Calculated properties

We ran PBE+D3 on SnSi2C3 (Cmc21) (remark: doubtful: it includes the strain energy of another functional's geometry) and found that its formation energy referenced to the P63mc phases of SiC and SnC is 21.22 meV per atom.